First-principles data

DFT (r2SCAN) gives a sulfur dopant on a bromine site (4-fold site) in rubidium copper bromide (RbCu2Br3) (Cmcm) (1 in 12) a calculated widest band gap in the vicinity of the Fermi level of 1.847 eV and a calculated energy gap between occupied and unoccupied states of 0.270 eV.
r²SCAN+SOC gives a neutral Au vacancy (next to 6 Au, 3 In and 5 Sc) in Sc2Au3In (P-3m1) (36-atom cell) an electronic DOS in a window of about ±0.4 eV centered on the Fermi energy of 0.490 states/eV per atom.
DFT-LDA gives the (11-20) surface of MnHgTe2 (R-3m) (7.6 Å film) (remark: doubtful: it includes the strain energy of another functional's geometry) a surface energy per unit area of 0.57 J/m2.
hybrid DFT (HSE06) gives a lithium dopant on a gold site (6-fold site) in Y-Pd-Au compound YPdAu4 (R3m) (1 in 16) an electronic DOS in a window of about ±0.4 eV centered on the Fermi energy of 0.344 states/eV per atom.
HISS+SOC predicts that the (100) surface of magnesium cadmium mercury sulfide (MgCd2Hg2S5) (I-4m2) (4.1 Å film) has a calculated minimum vertical band gap of 3.111 eV.
DFT (r2SCAN) gives a chromium dopant on a zirconium site in zirconium monosulfide (ZrS) (P4/nmm) (1 in 16) an electronic DOS in a window of about ±0.4 eV centered on the Fermi energy of 0.545 states/eV per atom, a spin polarization around the Fermi energy of -0.60 %, a total spin moment m_s of the cell of 4.072 μ_B and a largest single-site spin moment (m_max) of 3.752 μ_B.
PET-MAD-S 1.6 (machine-learned potential) gives the Zr-Ag compound ZrAg5 (P4/mmm) a compression modulus of 90 GPa.
hybrid DFT (HSE06) predicts that a zinc dopant on a cadmium site (next to 1 Se and 3 Te) in Cd2SeTe (P3m1) (1 in 16) has a calculated widest band gap in the vicinity of the Fermi level of 1.104 eV and a calculated energy gap between occupied and unoccupied states of 1.104 eV.
hybrid DFT (HSE06) predicts that the (100) surface of Pt-Ni-Zn compound PtNi6Zn2 (C2/m) (7.6 Å film) (remark: doubtful: it includes the strain energy of another functional's geometry) has a surface energy per unit area of 1.30 J/m2.
DFT-LDA predicts that MgGa3 (Pm-3m) (remark: doubtful: it includes the strain energy of another functional's geometry) has an E_f of -0.09 eV per atom.
hybrid DFT (HSE06) gives a lead dopant on an antimony site in CaPt7Sb2P2 (I4/mmm) (1 in 4) a ΔE_sub of 0.40 eV.
DFT (r2SCAN) predicts that a phosphorus dopant on a tin site in ilmenite cadmium metastannate (R-3) (1 in 8) has an a of 5.427 Å, a lattice parameter c of 15.17 Å, a ⟨d⟩ from the doped site to its 6 NNs of 1.753 Å and an atomic volume change ΔΩ/Ω_0 of -1.602 %.
DFT (r2SCAN) gives the Lu-Ag compound LuAg5 (C2/m) an a of 9.467 Å, a lattice parameter b of 4.112 Å, a lattice parameter c of 6.040 Å, a ρ_calc of 10.61 g/cm^3, a mean distance to the closest neighbouring atom of 2.931 Å and a conventional unit cell angle β of 108.0 deg.
DFT (PBEsol) gives the Ca-Mg-Au compound CaMg4Au2 (P42/mnm) a C33 of 82.86 GPa, a C44 of 37.60 GPa, a Poisson's ratio (Voigt–Reuss–Hill average) of 0.305, a longitudinal wave velocity of the polycrystalline aggregate of 3.869 km/s, a S-wave velocity of the polycrystalline material of 2.049 km/s and a Debye temperature from elastic constants of 244.6 K.
r²SCAN+D3(BJ) predicts that Ga2NAs (Cm) has an electronic DOS in a window of about ±0.4 eV centered on the Fermi energy of 0.070 states/eV per atom.
DFT (r2SCAN) gives the neutral cadmium self-interstitial in cadmium mercury zinc sulfide (Cd5Hg2ZnS8) (P1) (32-atom cell, from the pure elements) an energy of formation of 0.77 eV.
rev-vdW-DF2 predicts that a silicon dopant on an aluminum site in α-yttrium trialuminide (1 in 18) has an electronic DOS in a window of about ±0.4 eV centered on the Fermi energy of 0.282 states/eV per atom.
DFT (PBEsol) predicts that SrCaGe2N2 (P21/m) has an a of 7.285 Å, a lattice parameter b of 3.706 Å, a lattice parameter c of 7.462 Å, a ρ_calc of 4.962 g/cm^3, a mean distance to the closest neighbouring atom of 2.040 Å and a conventional unit cell angle β of 90.17 deg.
DFT-LDA predicts that yttrium palladium germanide (Y2Pd5Ge2) (P4/mmm) has an electronic DOS in a window of about ±0.4 eV centered on the Fermi energy of 0.364 states/eV per atom.
r²SCAN+SOC gives tungsten at a substitutional site in 3C-silver (1 in 27) (remark: doubtful) a ΔE_sub of 3.96 eV.
DFT (PBEsol) gives the (100) surface of tantalum cobalt silicide (Ta4CoSi) (I422) (12.2 Å film) a WF of 3.76 eV.
DFT (PBEsol) predicts that the (110) surface of Au-Zn compound Au5Zn2 (C2/c) (9.1 Å film) has a surface energy per unit area of 1.06 J/m2.
hybrid DFT (HSE06) gives Ta substituting for Hf in Hf2Si (I4/mcm) (1 in 16) an electronic DOS in a window of about ±0.4 eV centered on the Fermi energy of 0.292 states/eV per atom.
MACE-MPA-0 (machine-learned potential) predicts that PbBi2Te2Se2 (P2/m) (remark: doubtful: it includes the strain energy of another functional's geometry) has a mixing energy relative to PbBi2Te4 and PbBi2Se4 in the R-3m structure of 23.64 meV per atom.